Calculated properties

At the rev-vdW-DF2 level, SiHI₂ adsorption on the Ru/Si-terminated CsCl-type RuSi(110) surface bearing 12.3 O per nm² (slab area 0.97 × 10⁻¹⁴ cm² per cell) (remark: the surface itself rearranges; the layer rearranges into a lower form than its reference; the search may have missed a lower arrangement of the layer; may include a further rebuilding of the surface) shows a shortest adsorbate-to-substrate Si–Ru bond distance of 2.37 Å, a d_min(Si_ads-Si_surf) of 2.87 Å, a shortest adsorbate-to-substrate I–Ru bond distance of 2.99 Å, a longest I-Si bond length in the adsorbate of 2.74 Å and a Si-H bond length of the adsorbed species of 1.49 Å.